Simulation summary

GGA-PBEsol gives trigonal InTe₂ (space group No. 164) ((10-10) biaxial strain, ε = +1%) a N(E) within ~0.2 eV of E_F of 0.553 states/eV per atom, an average Fermi velocity of 7.902 10⁵ m/s, an energy difference ΔE with respect to the unstrained lattice of 1.310 meV/atom and a direction-averaged in-plane stress σ_ip (positive for tension) of 0.663 GPa.
TM gives B2 RuGa ((001) biaxial strain, ε = +1.5%) a N(E) within ~0.2 eV of E_F of 0.884 states/eV per atom, an average Fermi velocity of 4.849 10⁵ m/s, an energy difference ΔE with respect to the unstrained lattice of 5.857 meV/atom and a direction-averaged in-plane stress σ_ip (positive for tension) of 4.391 GPa.